DFT results

| Crystal | System | Theory | Remark | ¹⁷O quadrupolar coupling constant C_Q [MHz] |
|---|---|---|---|---|
| amorphous InGaZnO4 | O atom (bonded to 2 In and 2 Ga; 2.86 Å from the defect) (the lower in coupling of 2 such) at an O vacancy holding one H (charge -1; as H on metal; the missing O was bonded to 3 In and 1 Zn; nearest metals Zn at 1.5 Å, Zn at 1.7 Å, Zn at 1.8 Å, Zn at 2.4 Å and Zn at 3.2 Å) | HSE06 on r2SCAN geometries | such values missed their lab check; a learned potential made the glass; metals trap two of the electrons, and in HSE06 such forms are almost never as stable as charge +1; includes a lasting rearrangement of the glass | -3.21 |